| Formula | Space group | Functional | Bulk modulus B0 [GPa] |
|---|---|---|---|
| rubidium ditungstate (Rb2W2O7) | No. 14 | r²SCAN+U | 57 |